We ran HSE06 ΔSCF on an As atom (bonded to 1 Si at 2.41 Å, 1 Ga at 2.61 Å and 2 In at 2.67 to 2.73 Å; bonded to the added Si; 1.9 Å into the In0.5Ga0.5As from the interface) at a Ga dangling bond (backed by two As and one O) with Si in place of the Ga (charge +2; 0.9 Å into the In0.5Ga0.5As from the interface) in a stack of Al2O3 on cation-terminated In0.5Ga0.5As(001) (remark: atoms' shifts narrowly missed their lab check; one small model of the interface; the alloy is an ordered stand-in; includes a wider rearrangement of the stack; the defect has rebonded away from its first site) and found that its ΔE_B(As 3d) relative to the same atom in the defect-free system is 1.04 eV.

We ran HSE06 ΔSCF on r2SCAN geometries on As on Ga's site next to B on Ga's site in zinc-blende GaAs (F-43m) (charge 0, atom: As with 4 As at 2.53 to 2.67 Å, part of the defect) (remark: such values missed their lab check; one k-point can split like atoms by about 0.3 eV) and found that its As 3d core-level shift (CLS) referenced to the ideal bulk crystal is 0.88 eV.

When a substitutional S impurity at the As site complexed with a vacancy on the Ga sublattice (S(As)–V(Ga)) in CuAu-I ordered In0.5Ga0.5As (#115) (In and Ga in alternate (001) planes (the real alloy is mostly random), charge -2, atom: As with 1 Ga at 2.43 Å and 2 In at 2.59 Å, 2.2 Å from the defect) is calculated with r2SCAN ΔSCF (remark: such values missed their lab check; one k-point can split like atoms by about 0.3 eV), the As 3d core-level shift (CLS) referenced to the ideal bulk crystal is -1.01 eV, the As 3d BE shift due to initial-state effects, relative to the perfect lattice is -0.96 eV and the final-state contribution to the As 3d core-level shift relative to the perfect crystal is -0.05 eV.

We ran r2SCAN ΔSCF on a substitutional As impurity at the Te site complexed with an interstitial H atom (As(Te)–H(i)) in CdTe (cadmium(II) telluride) (charge 0, atom: As with 1 H at 1.54 Å and 3 Cd at 2.62 Å, part of the defect) (remark: such values missed their lab check) and found that its ΔE_B(As 3d) relative to As_Te (q = -1) is 1.10 eV, its initial-state contribution to the As 3d core-level shift relative to substitutional As on the Te site in charge state -1 is 0.84 eV and its final-state component of the As 3d CLS (vs. As_Te with q = -1) is 0.26 eV.

We ran PBEsol ΔSCF on r2SCAN geometries on a substitutional As dopant complexed with a substitutional S dopant (As(Ge)–S(Ge)) in Ge (germanium) (at the measured lattice, charge +1, atom: As with 3 Ge at 2.45 Å, part of the defect) (remark: such values missed their lab check; one k-point can split like atoms by about 0.3 eV; less sure, as charge may have moved towards the hole) and found that its ΔE_B(As 3d) relative to As_Ge (q = +1) is -0.82 eV.